DFT results

Q: What does r2SCAN+D3(BJ)-ATM give for copper replacing zinc (site 2 of 2) in monoclinic Zn₃Ta₂O₈ in C2/c, No. 15 (1 in 6)?
A: The net spin moment of the cell is 1 μB and the largest spin moment on one atom is 0.690 μB.

Q: What does r²SCAN give for zinc replacing boron in monoclinic SrB₂F₈ in C2/m, No. 12 (1 in 8)?
A: The net spin moment of the cell is 1 μB and the largest spin moment on one atom is 0.217 μB.